clean (001) face of TiSi2 in the C54 structure, Cl atom (bonded to Hf, and to Ti of the surface; one of 3 alike) of intact adsorbed HfCl4, adsorption density 0.64 nm⁻²
functional: r2SCAN+rVV10
remark: the thin slab distorts; the surface is metastable, as it has a lower form; partly dissociated, with a bond stretched by over 18%
d(Cl–Hf): 2.49 Å
r(Cl_ads–Ti_surf): 2.44 Å
z coordinate relative to the highest non-hydrogen atom of the slab without adsorbate: 2.4 Å

amorphous HfO2 with 6.7 OH per nm², Cl atom (bonded to Hf of the surface) of reacted SiCl4 (split into Cl3Si (on O) and Cl (on Hf)), coverage 0.84 per nm²
functional: r2SCAN+rVV10
remark: one small patch, and a learned potential made the glass; other products may be lower
r(Cl_ads–Hf_surf): 2.59 Å
z coordinate relative to the highest non-hydrogen atom of the slab without adsorbate: -1.1 Å